DFT results

## tetragonal La2MgRh3Sn4 [P-4m2]
r2SCAN results
small-sphere absorption in water over the 400–700 nm range: 22 μm²/μm³
small-sphere absorption in water over the 700–1350 nm range: 7.9 μm²/μm³